We ran r2SCAN, with independent particles on La2Al3Th2Si3O5 in R-3m and found that its thin-film extinction coefficient (k) at λ = 365 nm is 1.99 and its thin-film refractive index (n) at λ = 365 nm is 3.07. When monoclinic TiCuNa2O4 in C2/m is calculated with r2SCAN+U, the shear elastic modulus is 69 GPa and the tensile modulus is 172 GPa. When Cs2RbBiTe3 in P213 is calculated with r2SCAN+rVV10, the compression modulus is 10 GPa. We ran DFT (r2SCAN) on Bi4Sc2In6Ga4O21 in Cm (wavelength: 633, thickness: 10) and found that its smallest eigenvalue of the plasma frequency tensor is 0.06 eV, its principal plasma energy ratio ħω_p,mid/ħω_p,max is 0.99, its width of the transparency window above the lowest plasmon is 0.20 eV, its spectral reflectance at 633 nm is 8 %, its −ε_1/ε_2 at 633 nm is 0.00 and its color coordinate L* is 46. We ran r2SCAN+U on monoclinic Ni2MgO4 in P2/m (temperature: 300) and found that its relative weight of four-phonon processes in the scattering of heat-conducting phonons at room temperature (r2SCAN+U Boltzmann transport) is 3.2 %, its Λ_50 (r2SCAN+U phonon BTE, 300 K) is 43.0 nm and its r2SCAN+U isotope effect P = κ_pure/κ_nat − 1 on the lattice thermal conductivity at room temperature is 4.5 %. We ran DFT (r2SCAN) on AuBe2 in P63/mmc and found that its mass density is 10.88 g/cc, its energy above the lowest-energy combination of other phases is 43 meV atom⁻¹, its crystal binding energy relative to isolated atoms is 3.76 eV per atom and its D(E_F) is 0.20 per eV per atom. When orthorhombic Zn2Cu9La3 in Immm is calculated with DFT (r2SCAN), the compression modulus is 87 GPa. When the (010) surface of Cs2GeO3 in C2/m is calculated with DFT (r2SCAN), the surface formation energy is 0.23 J/m^2. We ran an independent-particle absorption spectrum (r2SCAN, shifted to HSE06's gap) on cubic ZrBa2TeO6 in Fm-3m and found that its calculated offset of the absorption edge above E_g is 0.05 eV, its refractive-index anisotropy at 589 nm is 0.000 and its RI at 589 nm is 2.39. We ran DFT (r2SCAN) on Sc6S5 in C2/m and found that its r2SCAN London penetration depth λ_L in the clean limit, including any SOC correction is 94 nm, its r2SCAN superconducting coherence length in the clean limit, including any spin-orbit correction is 2047 nm, its λ_ep⟨(ħω)²⟩ in r²SCAN, including any correction for spin–orbit coupling is 234 meV² and its logarithmic average phonon frequency ω_log in r2SCAN, including any spin-orbit correction is 21.5 meV. We ran Boltzmann equation in r2SCAN+rVV10 on trigonal Be2YbP2 in P-3m1 (temperature: 300, grain: 50) (remark: without scattering by electrons) and found that its κ_l,avg (300 K, phonon BTE, r2SCAN) is 20.94 W/mK, its worst-direction phonon thermal conductivity k_ph at room temperature (Boltzmann transport, r2SCAN) is 14.84 W/mK, its lattice thermal conductivity anisotropy ratio κ_max/κ_min at room temperature (BTE, r2SCAN) is 1.62 and its r²SCAN+rVV10 κ_l,avg at room temperature and grain size d = 50 nm is 8.5 W/mK. When tetragonal Mo2Ti in I4/mmm is calculated with DFT (r2SCAN), the cell volume per atom is 15.7 Å³/atom. We ran DFT (PBEsol) on LaAg4Cd7 in I41/a and found that its mass density is 9.12 g/cc, its energy above the lowest-energy combination of other phases is 22 meV atom⁻¹ and its D(E_F) is 0.48 per eV per atom. We ran DFT (r2SCAN) on the (103) surface plane of CeMg2Si2-type Pd2BaAs2 and found that its surface formation energy is 0.75 J/m^2. When cubic V2SiO4 in Fd-3m (temperature: 300, mass of: Si, mass: 72.6) is calculated with Boltzmann equation in r2SCAN+U, with Si's mass set to 72.6, the r2SCAN+U BTE mode-averaged phonon linewidth normalized by frequency at room temperature with mass substitution on one element is 0.68 %, the off-diagonal fraction of the phonon thermal conductivity at room temperature in an r2SCAN+U BTE calculation with the mass of one atomic species changed is 1.95 %, the relative contribution of four-phonon processes to the scattering of heat-carrying modes at room temperature, from the r²SCAN+U Boltzmann transport equation with the atomic mass of one element modified is 6.9 % and the mean free path above which phonons carry half of the heat at room temperature (Boltzmann transport equation, r²SCAN+U, altered mass for one element) is 87.9 nm. We ran DFT (r2SCAN) on rhombohedral InNaS2 in R-3m and found that its shear elastic modulus is 33 GPa and its tensile modulus is 82 GPa. We ran DFT (r2SCAN) on orthorhombic TaLaO4 in Pbca and found that its mass density is 7.76 g/cc, its energy above the lowest-energy combination of other phases is 21 meV atom⁻¹ and its crystal binding energy relative to isolated atoms is 7.38 eV per atom. We ran Boltzmann equation in r2SCAN+rVV10 on monoclinic In2Ag2Te3Se in C2 and found that its coherence fraction κ_C/(κ_P + κ_C) at room temperature in vdW-corrected r2SCAN is 8.00 %, its lattice thermal conductivity anisotropy ratio κ_max/κ_min at room temperature (BTE, r2SCAN) is 1.09, its worst-direction phonon thermal conductivity k_ph at room temperature (Boltzmann transport, r2SCAN) is 1.07 W/mK, its mean relative phonon linewidth at room temperature (dispersion-corrected r2SCAN) is 6.2 % and its κ_l,avg (300 K, phonon BTE, r2SCAN) is 1.11 W/mK. We ran DEVSIM, from AMSET on HSE06's bands on orthorhombic InS in Pnnm (carriers: holes, level: amset-hse06, length: 16, thickness: 5, oxide: 1, gates: 2, supply: 0.7, off: -8) and found that its I_on (p-type FET) is 782 μA/μm. When monoclinic TaOBr3 in P21/m is calculated with DFT (r2SCAN), the cell volume per atom is 34.2 Å³/atom. We ran r2SCAN+rVV10 on trigonal Pb4Mg in P-3m1 and found that its cell volume per atom is 28.6 Å³/atom. We ran PBEsol+U+V (U and V by linear response) on wolframite-type WFeO4 (element: Fe) and found that its largest atomic magnetic moment from PBEsol+U+V is 3.43 Bohr magnetons. We ran strained cells' levels (r2SCAN, without spin-orbit coupling) on ZrSn2Se4 in C2/m and found that its electron DP constant is 0.7 eV. We ran a photodiode's simulation (drift-diffusion, with HSE06's gap and AMSET on r2SCAN's bands) on cubic Sn2La2O7 in Fd-3m (wavelength: 193, thickness: 1200, diameter: 40, bias: 3, gap: HSE06, bands: semilocal) and found that its photodiode 3 dB bandwidth is 11.26 GHz, its quantum efficiency at a wavelength of 193 nm is 100 %, its η × f_3dB is 11.26 GHz and its saturation current density J_sat is 1900.2 A/cm².